formula & case & method & mean length of the B atom's bonds to the host (in the top atomic layer (a threefold site)) [Å] & mean length of the B atom's bonds to the host (in the fifth atomic layer) [Å] \\
\hline
clean InN(0001)-2×2 with In adatoms & neutral B atom on In's site, 1.30 nm² cell & r2SCAN+rVV10 & 1.52 & 1.67 \\